First-principles data

* Ga₃Te₂Se, atomically thin sheet, isotropic in-plane strain of +4.5%: RPBE (remark: doubtful) valence band maximum below the vacuum level 5.2 eV